Relaxed structures from a DFT study of Si on P's site at the P core of the 30° Shockley partial in InP (F-43m)

They can include metastable forms and reference structures, such as a clean host or a free molecule. Learned potentials proposed many of the starting structures, and made any amorphous part.

The defect in the dipole's cell (In288P287Si, charge -1), relaxed in r2SCAN:
576
Lattice="22.3452 -20.4671 0.9988 21.172 20.4671 -0.9253 0 0 16.707" pbc="T T T"
P 13.006 9.792 -0.405
In 27.55 7.218 -0.257
P 27.514 9.772 -0.257
In 15.435 10.632 -0.275
In 29.909 10.645 -0.342
P 17.898 6.391 -0.227
P 25.144 6.373 -0.196
In 20.315 7.229 -0.192
P 20.287 9.784 -0.207
In 22.7 10.631 -0.203
P 15.467 13.194 -0.248
P 22.701 13.187 -0.162
In 17.892 14.043 -0.171
In 25.109 14.042 -0.197
In 25.218 3.818 -0.136
P 17.966 16.601 -0.077
P 25.138 16.594 -0.114
In 20.39 17.47 -0.056
In 15.855 0.438 0.025
In 22.94 0.414 0.024
P 13.528 -0.463 0.141
In 27.996 -2.98 0.236
In 13.52 -3.017 0.293
P 30.529 -7.228 0.393
P 32.975 -3.741 0.369
In 11.182 -6.564 0.474
In 32.949 -6.322 0.484
P 11.216 -4.066 0.501
P 8.74 -7.287 0.621
In 6.36 -2.986 0.756
In 35.416 -2.928 0.85
P 6.389 -0.429 0.885
In 4.063 0.461 0.982
P 42.959 -0.438 1.1
In 40.567 0.424 1.167
P 4.406 3.001 1.248
P 35.618 -0.396 1.28
In 6.864 3.824 1.321
P 6.922 6.389 1.424
In 35.926 3.885 1.518
P 35.97 6.435 1.558
In 9.361 7.203 1.619
Si 9.974 -0.625 1.65
P 11.917 2.938 1.725
P 33.521 3.126 1.689
In 31.147 7.287 1.702
P 31.131 9.83 1.73
In 11.795 10.673 1.665
In 14.308 3.839 1.844
P 14.254 6.399 1.764
P 28.763 6.385 1.827
P 16.659 9.794 1.824
In 26.309 10.621 1.838
In 28.827 3.825 1.888
P 21.525 6.376 1.903
In 16.675 7.237 1.851
In 23.936 7.221 1.893
P 23.901 9.775 1.883
In 19.078 10.638 1.881
P 19.095 13.195 1.92
P 26.298 13.171 1.876
In 21.51 14.049 1.935
P 31.263 -0.455 1.978
P 19.185 2.977 1.953
P 26.428 2.969 1.957
In 21.596 3.821 1.968
P 21.569 16.606 2.029
In 23.983 17.472 1.999
P 24.177 -0.441 2.109
In 19.346 0.426 2.133
In 26.576 0.415 2.071
P 16.951 -0.424 2.181
In 12.219 0.399 2.164
P 19.529 -17.482 2.298
In 21.937 -16.619 2.252
P 22.006 -14.06 2.337
In 24.424 -13.211 2.344
In 21.992 -6.391 2.34
P 21.927 -3.836 2.263
In 17.09 -2.977 2.298
In 24.34 -2.992 2.271
In 33.508 0.659 2.332
In 17.2 -13.192 2.398
P 24.445 -10.651 2.374
P 17.201 -10.638 2.426
In 19.608 -9.792 2.376
In 26.866 -9.807 2.419
P 19.581 -7.236 2.357
P 26.856 -7.247 2.386
In 14.744 -6.394 2.446
P 14.698 -3.841 2.405
P 29.232 -3.839 2.357
In 31.652 -2.952 2.394
In 29.278 -6.396 2.461
In 9.951 -3.05 2.492
P 31.727 -10.684 2.562
In 12.376 -9.82 2.565
P 12.356 -7.275 2.604
P 34.163 -7.217 2.601
In 7.526 -6.443 2.718
In 36.598 -6.399 2.828
P 7.557 -3.913 2.784
In 7.903 0.422 2.82
P 36.659 -3.839 2.92
In 39.106 -3.008 3.018
P 2.972 -0.435 3.098
P 39.369 -0.459 3.237
In 0.588 0.435 3.161
In 36.979 0.373 3.349
P 8.111 2.951 3.407
P 37.098 2.957 3.571
In 10.574 3.722 3.729
P 10.585 6.314 3.731
In 34.775 7.267 3.663
In 32.38 3.985 3.805
P 32.345 6.513 3.794
In 12.999 7.214 3.832
P 13.007 9.79 3.774
In 29.927 10.656 3.832
In 27.557 7.236 3.917
P 27.525 9.79 3.918
In 15.431 10.639 3.902
P 15.456 13.202 3.93
P 15.533 2.975 3.969
P 30.036 2.966 3.963
In 17.954 3.82 4.027
In 25.218 3.822 4.037
P 17.891 6.378 3.951
P 25.152 6.378 3.978
In 20.309 7.224 3.987
P 20.288 9.783 3.97
In 22.703 10.636 3.975
P 22.716 13.195 4.013
In 17.882 14.043 4.011
In 25.127 14.056 3.977
In 30.123 0.387 4.106
P 22.816 2.971 4.064
P 17.945 16.601 4.113
P 25.192 16.617 4.062
In 20.367 17.466 4.126
P 27.732 -0.452 4.198
P 20.585 -0.436 4.207
In 15.679 0.427 4.243
In 22.977 0.419 4.189
P 23.13 -17.473 4.338
In 25.554 -16.614 4.342
In 20.716 -2.988 4.346
In 18.317 -16.628 4.396
P 25.63 -14.054 4.437
In 20.797 -13.209 4.43
P 23.207 -7.242 4.436
In 18.374 -6.392 4.449
P 18.316 -3.839 4.378
P 25.563 -3.846 4.379
In 27.982 -2.994 4.42
P 13.262 -0.427 4.379
P 18.389 -14.065 4.473
In 28.056 -13.209 4.503
P 20.812 -10.648 4.463
P 28.091 -10.644 4.519
In 16 -9.796 4.525
In 23.227 -9.8 4.458
P 15.973 -7.246 4.516
In 25.626 -6.402 4.463
P 32.99 -3.729 4.543
In 13.464 -2.979 4.476
P 13.603 -10.659 4.62
In 30.52 -9.796 4.63
P 30.533 -7.222 4.569
In 11.118 -6.364 4.67
In 32.953 -6.313 4.66
P 11.058 -3.792 4.685
P 8.734 -7.264 4.796
In 6.441 -2.99 4.894
In 35.457 -2.971 5.021
P 6.721 -0.426 4.986
In 4.294 0.43 5.136
In 33.594 0.652 5.13
P 42.88 -0.441 5.291
In 40.492 0.428 5.371
P 4.441 2.988 5.419
P 35.84 -0.472 5.483
In 6.878 3.837 5.474
P 6.928 6.398 5.597
In 35.953 3.893 5.676
P 35.979 6.441 5.739
In 9.365 7.208 5.786
In 11.795 10.675 5.84
P 11.835 2.886 5.918
P 33.565 3.103 5.862
P 14.229 6.359 5.944
In 31.141 7.296 5.901
P 31.129 9.837 5.913
In 14.266 3.79 6.027
In 28.815 3.831 6.03
P 28.758 6.389 6
In 16.655 7.215 6.025
P 16.649 9.777 5.997
In 26.313 10.624 6.014
P 19.195 2.976 6.128
P 26.419 2.97 6.131
In 21.604 3.822 6.144
P 21.529 6.378 6.079
In 23.94 7.223 6.066
P 23.905 9.778 6.059
In 19.071 10.627 6.056
P 19.095 13.186 6.092
P 26.301 13.177 6.057
In 21.51 14.046 6.106
P 31.47 -0.382 6.181
P 21.574 16.604 6.194
In 23.985 17.481 6.156
P 16.985 -0.436 6.289
P 24.15 -0.445 6.302
In 19.372 0.426 6.273
In 26.539 0.416 6.272
In 21.923 -16.616 6.43
P 21.925 -3.839 6.449
P 19.512 -17.48 6.476
P 22.001 -14.057 6.514
In 24.416 -13.2 6.521
P 24.446 -10.641 6.55
P 19.58 -7.236 6.542
In 21.992 -6.393 6.521
P 14.71 -3.858 6.532
P 29.259 -3.815 6.531
In 17.1 -2.989 6.456
In 24.336 -2.995 6.453
In 17.208 -13.189 6.574
P 17.203 -10.635 6.61
In 19.611 -9.791 6.557
In 26.869 -9.796 6.599
P 26.865 -7.235 6.563
In 14.757 -6.411 6.605
In 29.29 -6.378 6.637
In 31.681 -2.907 6.57
In 12.115 0.399 6.554
P 31.729 -10.682 6.738
In 12.378 -9.829 6.703
P 12.363 -7.286 6.698
P 34.161 -7.217 6.778
In 7.531 -6.444 6.901
In 9.936 -3.108 6.904
In 36.595 -6.402 7.018
P 7.529 -3.899 6.993
P 36.646 -3.845 7.128
In 39.086 -2.994 7.207
P 2.999 -0.424 7.189
In 7.678 0.439 7.215
In 0.607 0.437 7.28
P 39.309 -0.442 7.461
In 36.918 0.452 7.604
P 8.086 2.963 7.584
P 9.935 -0.631 7.733
P 37.1 3.006 7.761
In 34.764 7.277 7.84
In 10.558 3.737 7.938
P 10.573 6.321 7.908
P 13.005 9.789 7.948
In 32.366 3.902 7.953
P 32.354 6.455 7.961
In 12.994 7.213 8.01
In 29.911 10.646 8.012
P 15.553 2.974 8.14
P 29.999 3 8.128
P 17.895 6.387 8.126
In 27.551 7.22 8.097
P 20.286 9.783 8.147
P 27.515 9.776 8.096
In 15.433 10.629 8.079
P 15.466 13.191 8.106
In 30.179 0.453 8.211
P 22.815 2.968 8.245
In 17.965 3.834 8.196
In 25.22 3.82 8.218
P 25.145 6.375 8.158
In 20.313 7.227 8.161
In 22.7 10.63 8.151
P 22.701 13.186 8.191
In 17.891 14.042 8.183
In 25.109 14.039 8.155
P 25.132 16.594 8.239
P 27.786 -0.435 8.344
P 17.964 16.599 8.277
In 20.388 17.47 8.298
P 20.544 -0.432 8.397
In 15.859 0.439 8.387
In 22.945 0.415 8.379
P 23.135 -17.473 8.505
In 25.559 -16.614 8.503
In 20.702 -2.985 8.525
P 13.523 -0.481 8.495
In 18.33 -16.619 8.582
P 25.63 -14.054 8.605
In 20.801 -13.205 8.611
P 20.819 -10.646 8.64
In 23.232 -9.797 8.637
P 23.215 -7.24 8.613
In 18.363 -6.389 8.629
In 25.633 -6.394 8.639
P 18.297 -3.833 8.56
P 25.577 -3.838 8.554
In 13.55 -3.037 8.645
In 27.997 -2.98 8.589
P 18.394 -14.058 8.653
In 28.058 -13.215 8.678
P 28.089 -10.649 8.697
In 15.986 -9.795 8.704
P 15.957 -7.24 8.699
P 30.528 -7.226 8.747
P 32.975 -3.741 8.723
P 13.578 -10.636 8.799
In 30.517 -9.8 8.807
In 11.18 -6.568 8.835
In 32.949 -6.321 8.838
P 11.228 -4.053 8.846
P 8.738 -7.281 8.973
In 6.353 -3.004 9.09
In 35.416 -2.928 9.203
P 6.396 -0.441 9.222
In 4.062 0.468 9.345
P 42.956 -0.439 9.453
In 40.565 0.425 9.521
P 35.618 -0.396 9.632
P 4.407 3.004 9.603
In 6.864 3.828 9.666
P 6.921 6.388 9.78
In 35.927 3.883 9.871
P 35.972 6.432 9.91
P 9.975 -0.641 9.979
P 33.521 3.125 10.042
In 9.36 7.203 9.972
In 11.794 10.671 10.019
P 11.89 2.919 10.072
P 14.243 6.381 10.117
In 31.148 7.288 10.056
P 31.132 9.833 10.084
In 14.3 3.821 10.197
In 28.828 3.826 10.241
P 28.764 6.386 10.18
In 16.667 7.226 10.205
In 23.937 7.225 10.246
P 16.654 9.785 10.178
P 23.906 9.781 10.236
In 19.074 10.632 10.234
In 26.315 10.629 10.192
P 26.308 13.184 10.229
P 31.263 -0.455 10.332
P 19.184 2.976 10.306
P 26.429 2.97 10.311
In 21.596 3.822 10.321
P 21.526 6.377 10.257
P 19.093 13.191 10.274
In 21.508 14.046 10.29
In 26.579 0.416 10.425
P 21.566 16.603 10.383
In 23.98 17.47 10.354
P 16.95 -0.427 10.538
P 24.18 -0.441 10.464
In 12.244 0.405 10.497
In 19.348 0.426 10.487
In 21.935 -16.618 10.607
P 21.93 -3.837 10.618
In 24.342 -2.992 10.625
P 19.528 -17.482 10.653
P 22.004 -14.06 10.691
In 24.421 -13.21 10.699
P 24.444 -10.65 10.729
In 19.61 -9.793 10.73
P 19.584 -7.238 10.712
P 26.855 -7.245 10.742
In 21.995 -6.392 10.694
P 29.232 -3.838 10.711
In 17.101 -2.981 10.652
In 31.652 -2.952 10.748
In 33.507 0.659 10.685
In 17.201 -13.193 10.751
P 17.203 -10.639 10.78
In 26.864 -9.804 10.776
In 14.753 -6.404 10.8
In 29.277 -6.395 10.816
P 14.71 -3.849 10.762
In 9.967 -3.106 10.831
P 31.726 -10.686 10.917
In 12.378 -9.822 10.918
P 12.36 -7.275 10.958
P 34.162 -7.219 10.954
In 7.537 -6.431 11.072
P 7.56 -3.882 11.132
In 36.597 -6.4 11.182
In 7.822 0.425 11.158
P 36.657 -3.841 11.273
In 39.104 -3.009 11.371
P 2.967 -0.437 11.45
In 0.582 0.436 11.513
P 39.366 -0.46 11.59
In 36.977 0.372 11.703
P 8.137 2.927 11.74
P 37.098 2.956 11.925
In 34.776 7.264 12.016
In 10.598 3.72 12.108
P 10.584 6.308 12.083
P 32.346 6.513 12.147
P 13.005 9.786 12.126
In 32.38 3.985 12.158
In 13 7.21 12.189
In 29.928 10.662 12.185
P 15.527 2.97 12.324
P 30.036 2.966 12.317
P 17.888 6.374 12.305
P 25.153 6.38 12.331
In 20.307 7.222 12.34
In 27.558 7.238 12.27
P 20.288 9.781 12.323
P 27.526 9.793 12.272
In 15.43 10.636 12.256
In 22.702 10.635 12.328
P 15.455 13.199 12.283
In 25.128 14.054 12.333
P 22.817 2.971 12.416
In 17.952 3.816 12.38
In 25.219 3.824 12.39
P 22.717 13.194 12.367
In 17.881 14.041 12.364
P 25.191 16.614 12.414
In 22.979 0.42 12.542
In 30.123 0.387 12.46
P 17.943 16.599 12.466
In 20.365 17.464 12.48
P 27.733 -0.452 12.552
P 20.588 -0.437 12.559
In 15.659 0.422 12.588
P 23.13 -17.473 12.692
In 25.554 -16.614 12.7
P 18.318 -3.84 12.735
P 25.563 -3.845 12.734
In 20.718 -2.989 12.7
P 13.226 -0.435 12.72
In 18.316 -16.628 12.75
P 18.388 -14.065 12.827
P 25.628 -14.055 12.791
In 20.796 -13.208 12.785
P 20.812 -10.648 12.818
In 23.226 -9.8 12.813
P 23.207 -7.242 12.791
In 18.376 -6.393 12.802
In 25.626 -6.4 12.819
In 13.473 -2.987 12.829
In 27.983 -2.994 12.774
In 28.056 -13.213 12.861
P 28.09 -10.648 12.874
In 16.002 -9.798 12.879
P 15.975 -7.247 12.873
P 30.532 -7.223 12.923
P 32.989 -3.73 12.897
P 13.606 -10.663 12.971
In 30.519 -9.798 12.985
In 11.119 -6.362 13.02
In 32.952 -6.314 13.013
P 11.06 -3.778 13.037
P 8.734 -7.255 13.152
In 6.438 -2.995 13.268
P 6.719 -0.436 13.344
In 35.456 -2.971 13.374
In 4.285 0.427 13.486
In 33.594 0.652 13.485
P 42.874 -0.442 13.641
In 40.488 0.428 13.723
P 35.839 -0.473 13.837
P 4.446 2.983 13.77
In 6.892 3.807 13.834
P 6.934 6.375 13.943
In 35.953 3.893 14.031
P 35.979 6.441 14.094
In 9.366 7.202 14.144
P 33.565 3.103 14.216
In 11.794 10.673 14.194
P 11.846 2.886 14.28
P 14.231 6.361 14.3
In 31.14 7.297 14.253
P 31.129 9.838 14.265
In 14.271 3.792 14.389
In 28.815 3.831 14.383
P 21.529 6.377 14.432
P 28.758 6.389 14.352
In 16.657 7.216 14.381
In 23.94 7.223 14.42
P 16.65 9.778 14.351
P 23.905 9.778 14.413
In 19.072 10.627 14.409
In 26.313 10.625 14.37
P 19.095 13.186 14.445
P 26.302 13.177 14.413
P 31.47 -0.383 14.535
P 19.194 2.977 14.48
P 26.418 2.97 14.484
In 21.603 3.822 14.497
In 21.51 14.046 14.461
P 21.574 16.603 14.546
In 23.987 17.479 14.514
P 16.978 -0.435 14.629
In 19.367 0.426 14.619
In 26.539 0.416 14.626
P 24.15 -0.445 14.656
P 19.511 -17.48 14.829
In 21.922 -16.615 14.785
P 21.924 -3.838 14.804
In 17.093 -2.987 14.808
In 24.336 -2.995 14.807
P 22 -14.056 14.868
In 17.207 -13.188 14.929
In 24.415 -13.2 14.876
P 24.445 -10.641 14.904
In 19.61 -9.79 14.912
P 19.58 -7.235 14.898
P 26.865 -7.236 14.917
In 21.991 -6.393 14.876
P 14.704 -3.852 14.894
P 29.259 -3.816 14.885
In 31.681 -2.908 14.924
In 12.084 0.388 14.912
P 17.202 -10.634 14.966
In 26.869 -9.797 14.953
P 12.364 -7.289 15.043
In 14.754 -6.405 14.958
In 29.29 -6.379 14.992
P 31.728 -10.687 15.09
In 12.378 -9.831 15.051
P 34.16 -7.218 15.13
In 7.531 -6.44 15.265
In 9.934 -3.092 15.271
In 36.595 -6.402 15.371
P 7.53 -3.898 15.359
P 36.646 -3.845 15.481
P 2.989 -0.426 15.534
In 39.086 -2.994 15.561
In 0.601 0.437 15.628
In 7.687 0.428 15.582
P 39.309 -0.442 15.815
P 8.097 2.957 15.948
P 9.938 -0.629 16.032
In 36.918 0.452 15.958
P 37.099 3.007 16.115
In 34.762 7.28 16.193
In 10.573 3.733 16.31
In 32.365 3.902 16.306
P 10.577 6.32 16.263
P 32.353 6.455 16.314
In 12.996 7.217 16.366
P 15.56 2.978 16.497
P 29.999 3 16.482
In 30.178 0.453 16.564
P 22.813 2.968 16.598
In 17.968 3.837 16.55
P 20.538 -0.431 16.746
P 27.785 -0.435 16.697
P 23.136 -17.473 16.856
In 18.329 -16.618 16.936
In 25.563 -16.617 16.858
P 18.291 -3.83 16.913
P 25.576 -3.838 16.907
In 20.697 -2.984 16.878
P 18.393 -14.058 17.007
P 25.632 -14.057 16.955
In 20.8 -13.205 16.965
In 28.063 -13.224 17.026
P 28.091 -10.656 17.046
P 20.818 -10.646 16.994
In 23.231 -9.797 16.991
P 23.214 -7.24 16.967
In 18.358 -6.386 16.982
In 25.633 -6.394 16.993
In 15.983 -9.79 17.058
P 15.952 -7.235 17.053
P 13.575 -10.633 17.151
In 30.518 -9.803 17.16
